Simulation summary

* amorphous InGaZnO4 of low density (5.53 g/cm³), O atom (bonded to 3 In and 1 Zn at 2.09 to 2.16 Å), defect-free, quenched sample 3: LAK on r2SCAN geometries (remark: such values missed their lab check; a learned potential made the glass) ¹⁷O NMR quadrupolar coupling parameter C_Q -2.66 MHz
* α-cristobalite SiO2(101) surface with 4.9 single silanols/nm², etch step (*O)HfF3 + HF(g) + H2O(g) → *OH + HfF4(g) + H2O(g) (HF breaking the last Hf-O back bond, with H2O as the proton's relay; once the site has reacted with 2 HF; Hf in place of the reacting Si atom; the site also has a dative bond to *OH), supercell cross-section 1.63 nm²: HSE06-D3(BJ)//r2SCAN+rVV10 (remark: r2SCAN+rVV10 missed its lab check on barriers; a barrierless path may exist; a higher saddle may lie on the way; the reference surface relaxed to a lower form; the saddle covers only a later part of the step) energy barrier measured from the path's initial state 0.62 eV, relative TS energy (separated reactants = 0) -0.67 eV, overall energy barrier (largest increase from any state to a subsequent one, including desorption) 2.23 eV